DFT results

ZnTi4B6 (space group Cmmm) was studied in phonons alone in r²SCAN, at 300 K, where its electron MFP at 300 K from r²SCAN equals 13.6 nm. HfLuN2 (space group R-3m) was studied in phonons alone in r²SCAN, at 300 K, where its electron MFP at 300 K from r²SCAN equals 9.6 nm. Ni2LiSi (space group Fm-3m) was studied in phonons alone in r²SCAN, at 300 K, where its electron MFP at 300 K from r²SCAN equals 13.7 nm. Au3K2 (space group Immm) was studied in phonons alone in r²SCAN, at 300 K, where its electron MFP at 300 K from r²SCAN equals 16.3 nm. Within phonons alone in r²SCAN, at 300 K, AlNi3Te2 (space group P63/mmc) is found to have an electron MFP at 300 K from r²SCAN of 7.2 nm. Ga2Zr (space group Cmmm) was studied in phonons alone in r²SCAN, at 300 K, where its electron MFP at 300 K from r²SCAN equals 9.6 nm. K2NaAu2 (space group P42/mnm) was studied in phonons alone in r²SCAN, at 300 K, where its electron MFP at 300 K from r²SCAN equals 10.1 nm. Within phonons alone in r²SCAN, at 300 K, LuNi2CuZn2 (space group Cmmm) is found to have an electron MFP at 300 K from r²SCAN of 10.7 nm. Within phonons alone in r²SCAN, at 300 K, Au2CaSi2 (space group I4/mmm) is found to have an electron MFP at 300 K from r²SCAN of 11.4 nm. Within phonons alone in r²SCAN, at 300 K, YZn10Al2 (space group Fmmm) is found to have an electron MFP at 300 K from r²SCAN of 10.3 nm. Within phonons alone in r²SCAN, at 300 K, Hf4CN3 (space group I4/mmm) is found to have an electron MFP at 300 K from r²SCAN of 7.7 nm. Within phonons alone in r²SCAN, at 300 K, NdB2C (space group R-3m) is found to have an electron MFP at 300 K from r²SCAN of 5.6 nm. Ti5B4C3 (space group P-3m1) was studied in phonons alone in r²SCAN, at 300 K, where its electron MFP at 300 K from r²SCAN equals 20.8 nm. Within phonons alone in r²SCAN, at 300 K, WTaNa2O6 (space group R32) is found to have an electron MFP at 300 K from r²SCAN of 11.0 nm. Within phonons alone in r²SCAN, at 300 K, Mo6Nb5Hf (space group P4/mmm) is found to have an electron MFP at 300 K from r²SCAN of 6.1 nm. ZrIn2 (space group I41/amd) was studied in phonons alone in r²SCAN, at 300 K, where its electron MFP at 300 K from r²SCAN equals 10.7 nm. Within phonons alone in r²SCAN, at 300 K, AgRhDy2 (space group Fm-3m) is found to have an electron MFP at 300 K from r²SCAN of 7.5 nm. Within phonons alone in r²SCAN, at 300 K, VTi5C4 (space group C2/m) is found to have an electron MFP at 300 K from r²SCAN of 3.1 nm. ZrBeC (space group P63/mmc) was studied in phonons alone in r²SCAN, at 300 K, where its electron MFP at 300 K from r²SCAN equals 31.6 nm. Hg2ErLi (space group Fm-3m) was studied in phonons alone in r²SCAN, at 300 K, where its electron MFP at 300 K from r²SCAN equals 5.3 nm. Rh3Li2As (space group P-3m1) was studied in phonons alone in r²SCAN, at 300 K, where its electron MFP at 300 K from r²SCAN equals 13.2 nm. Within phonons alone in r²SCAN, at 300 K, copper disulphide (space group Pa-3) is found to have an electron MFP at 300 K from r²SCAN of 4.5 nm. Within phonons alone in r²SCAN, at 300 K, Zr4B2C2O (space group P-3m1) is found to have an electron MFP at 300 K from r²SCAN of 17.7 nm. Within phonons alone in r²SCAN, at 300 K, Zr3LiN4 (space group Pm-3m) is found to have an electron MFP at 300 K from r²SCAN of 9.1 nm.